| Crystal | Symmetry | Theory | Remark | Result |
|---|---|---|---|---|
| TiSiC2 | P3m1 | PET-OMat-S (machine-learned potential) | - | elastic constant C44 47.95 GPa |
| BiSbSe3 | R3m | PBE+D3(BJ) | - | elastic constant C44 29.93 GPa; highest zone-centre vibration of the computed cell 193.4 cm⁻¹; Poisson's ratio (Hill average) 0.241 |
| MoTiN | I41md | MACE-MPA-0 (machine-learned potential) | - | elastic constant C44 100.3 GPa; Poisson's ratio (Hill average) 0.325; longitudinal speed of sound in a polycrystal 7.065 km/s; transverse speed of sound in a polycrystal 3.596 km/s; elastic Debye temperature 521.8 K |
| Ga3In2Sc3 | P-6m2 | MACE-MPA-0 (machine-learned potential) | - | elastic constant C44 38.58 GPa |
| WGeSi | I4mm | MACE-MPA-0 (machine-learned potential) | - | elastic constant C44 140.4 GPa; Poisson's ratio (Hill average) 0.216; longitudinal speed of sound in a polycrystal 6.149 km/s; transverse speed of sound in a polycrystal 3.702 km/s; elastic Debye temperature 500.8 K |
| BiSb3Se6 | R3m | DFT-LDA | - | elastic constant C44 36.29 GPa; Poisson's ratio (Hill average) 0.241 |
| Ag3Ca3As2P | P-62m | GGA-PBEsol | doubtful | elastic constant C44 46.51 GPa; Poisson's ratio (Hill average) 0.248; longitudinal speed of sound in a polycrystal 4.778 km/s; transverse speed of sound in a polycrystal 2.767 km/s; elastic Debye temperature 336.1 K |
| La2GaAlO6 | R-3 | MACE-MPA-0 (machine-learned potential) | doubtful: the cell is unstable against strain in DFT | elastic constant C44 86.88 GPa; Poisson's ratio (Hill average) 0.282; longitudinal speed of sound in a polycrystal 6.715 km/s; transverse speed of sound in a polycrystal 3.697 km/s; elastic Debye temperature 541.2 K |